Calculated properties

## Li2CdZnAs2 (No. 160)
LDA results
bulk modulus: 61 GPa

## CoNiAgIr (No. 25)
PET-OMat-S (machine-learned potential) results
bulk modulus: 156 GPa

## BeZnTe2 (I-42d)
GGA-PBEsol results
bulk modulus: 55 GPa

## Nb6WPt (No. 139)
HSE results
bulk modulus: 217 GPa

## PbLa2TiO6 (No. 14)
SevenNet-l3i5 (machine-learned potential) results
bulk modulus: 105 GPa

## Zr2RuRh (No. 225)
SG4 results
bulk modulus: 189 GPa

## Ni6SnSb (No. 187)
GGA-PBEsol results
bulk modulus: 192 GPa

## GaB3N4 (No. 215)
PET-OMAD-S (machine-learned potential) results
bulk modulus: 307 GPa

## LaY3C8 (No. 71)
GGA-PBEsol results
bulk modulus: 117 GPa

## Ba2Ag2SeTeH2 (P4mm)
PET-MAD-S 1.6+D3(BJ) (machine-learned potential) results
bulk modulus: 39 GPa

## Sc3Zn2Al (No. 164)
GGA-PBEsol results
bulk modulus: 83 GPa

## SrZn2Ga (R-3m)
HISS results
bulk modulus: 43 GPa

## TaVGe2Si2 (No. 12)
MACE-MPA-0 (machine-learned potential) results
bulk modulus: 159 GPa

## Zn3MoO6 (No. 146)
GGA-PBEsol results
bulk modulus: 108 GPa

## TiV2CN2 (No. 107)
GGA-PBEsol results
bulk modulus: 312 GPa

## W4ZnGeC2 (No. 187)
PET-OMAD-S (machine-learned potential) results
bulk modulus: 207 GPa

## ScAgCr2O8 (No. 119)
PET-OMat-S (machine-learned potential) results
bulk modulus: 97 GPa

## Al4PN3 (No. 215)
LDA results
bulk modulus: 157 GPa

## La2PdIrAl4 (No. 38)
GGA-PBEsol results
bulk modulus: 80 GPa

## TiNbMoCo (F-43m)
GGA-PBEsol results
bulk modulus: 209 GPa

## ordered HgSe0.25Te0.75 (No. 121)
GGA-PBEsol results
bulk modulus: 44 GPa

## PdPtGe (No. 186)
GGA-PBEsol results
bulk modulus: 172 GPa

## Hg3Zn4Te7 (No. 119)
Stillinger-Weber (force field) results
bulk modulus: 48 GPa

## CaGeAs2O8 (No. 12)
GGA-PBEsol results
bulk modulus: 71 GPa

## MgHfPdIn (F-43m)
PET-MAD-S 1.6 (machine-learned potential) results
bulk modulus: 103 GPa

## MnSnAl (No. 131)
SevenNet-l3i5 (machine-learned potential) results
bulk modulus: 78 GPa

## CaAg4P2 (No. 65)
GGA-PBEsol results
bulk modulus: 96 GPa

## Co2NiSi3P6 (No. 5)
GGA-PBEsol results
bulk modulus: 120 GPa

## Ba6SnGeO2 (Fm-3m)
vdW-DF3-opt1 results
bulk modulus: 43 GPa

## KAg2InCl6 (No. 148)
PET-OMAD-S+D3(BJ) (machine-learned potential) results
bulk modulus: 20 GPa

## ZrNbMoCu (No. 216)
MACE-MPA-0 (machine-learned potential) results
bulk modulus: 154 GPa

## AgNiSn (No. 131)
GGA-PBEsol results
bulk modulus: 111 GPa